Calculated properties

According to r²SCAN, Ca4Pt3 [#166] has a states at the Fermi level per eV per atom of its element (Ca 3d) of 0.27 and a states at the Fermi level per eV per atom of its element (Pt 5d) of 0.091.

According to r²SCAN, In4Pt4Sc3 [#71] has a states at the Fermi level per eV per atom of its element (Sc 3d) of 0.45, a states at the Fermi level per eV per atom of its element (Pt 5d) of 0.14, a states at the Fermi level per eV per atom of its element (In 5s) of 0.036 and a states at the Fermi level per eV per atom of its element (In 5p) of 0.28.

At the r²SCAN level, Pt7Rh3 [#12] shows a states at the Fermi level per eV per atom of its element (Rh 4d) of 1.73 and a states at the Fermi level per eV per atom of its element (Pt 5d) of 1.10.

According to r²SCAN, Mg3Pd2Ga7 [C2/c] has a states at the Fermi level per eV per atom of its element (Pd 4d) of 0.14, a states at the Fermi level per eV per atom of its element (Ga 4s) of 0.065 and a states at the Fermi level per eV per atom of its element (Ga 4p) of 0.28.

According to r²SCAN, Ga2MgRuSr [#123] has a states at the Fermi level per eV per atom of its element (Sr 4d) of 0.56, a states at the Fermi level per eV per atom of its element (Ru 4d) of 0.26, a states at the Fermi level per eV per atom of its element (Ga 4s) of 0.007 and a states at the Fermi level per eV per atom of its element (Ga 4p) of 0.22.

At the r²SCAN level, Ga3In4Sn2 [#15] shows a states at the Fermi level per eV per atom of its element (In 5s) of 0.11, a states at the Fermi level per eV per atom of its element (In 5p) of 0.27, a states at the Fermi level per eV per atom of its element (Ga 4s) of 0.11, a states at the Fermi level per eV per atom of its element (Ga 4p) of 0.24, a states at the Fermi level per eV per atom of its element (Sn 5s) of 0.071 and a states at the Fermi level per eV per atom of its element (Sn 5p) of 0.34.

According to r²SCAN, Nb5Zn [#123] has a states at the Fermi level per eV per atom of its element (Nb 4d) of 0.94 and a states at the Fermi level per eV per atom of its element (Zn 3d) of 0.027.

According to r²SCAN, Ag3IrSc4 [#166] has a states at the Fermi level per eV per atom of its element (Sc 3d) of 0.89, a states at the Fermi level per eV per atom of its element (Ir 5d) of 0.22 and a states at the Fermi level per eV per atom of its element (Ag 4d) of 0.084.

According to r2SCAN+U, Ca7Mn7O22SrTi [#8] has a states at the Fermi level per eV per atom of its element (Sr 4d) of 0.008, a states at the Fermi level per eV per atom of its element (Ca 3d) of 0.005, a states at the Fermi level per eV per atom of its element (Mn 3d) of 0.16, a states at the Fermi level per eV per atom of its element (Ti 3d) of 0.011 and a states at the Fermi level per eV per atom of its element (O 2p) of 0.033.

At the r²SCAN level, Ge6NbTi2 [#21] shows a states at the Fermi level per eV per atom of its element (Ti 3d) of 0.72, a states at the Fermi level per eV per atom of its element (Nb 4d) of 0.53, a states at the Fermi level per eV per atom of its element (Ge 4s) of 0.018 and a states at the Fermi level per eV per atom of its element (Ge 4p) of 0.12.

According to r²SCAN, ordered Hf0.5Ti0.5Mo7 [#65] has a states at the Fermi level per eV per atom of its element (Hf 5d) of 0.27, a states at the Fermi level per eV per atom of its element (Ti 3d) of 0.40 and a states at the Fermi level per eV per atom of its element (Mo 4d) of 0.41.

At the r2SCAN+rVV10 level, Ag5Se2Te [#139] shows a states at the Fermi level per eV per atom of its element (Ag 4d) of 0.18, a states at the Fermi level per eV per atom of its element (Te 5s) of 0.008, a states at the Fermi level per eV per atom of its element (Te 5p) of 1.27 and a states at the Fermi level per eV per atom of its element (Se 4p) of 0.83.

At the r²SCAN level, CaPd2Sn3 [#12] shows a states at the Fermi level per eV per atom of its element (Ca 3d) of 0.25, a states at the Fermi level per eV per atom of its element (Pd 4d) of 0.17, a states at the Fermi level per eV per atom of its element (Sn 5s) of 0.073 and a states at the Fermi level per eV per atom of its element (Sn 5p) of 0.31.

According to r²SCAN, AlCrHf2 [#123] has a states at the Fermi level per eV per atom of its element (Hf 5d) of 0.44, a states at the Fermi level per eV per atom of its element (Cr 3d) of 1.25 and a states at the Fermi level per eV per atom of its element (Al 3p) of 0.18.

At the r²SCAN level, GaGeNY4 [#63] shows a states at the Fermi level per eV per atom of its element (Y 4d) of 0.15, a states at the Fermi level per eV per atom of its element (Ga 4s) of 0.006, a states at the Fermi level per eV per atom of its element (Ga 4p) of 0.11, a states at the Fermi level per eV per atom of its element (Ge 4s) of 0.004, a states at the Fermi level per eV per atom of its element (Ge 4p) of 0.035 and a states at the Fermi level per eV per atom of its element (N 2p) of 0.011.

According to r²SCAN, MgO6Rh3 [#10] has a states at the Fermi level per eV per atom of its element (Rh 4d) of 0.78 and a states at the Fermi level per eV per atom of its element (O 2p) of 0.21.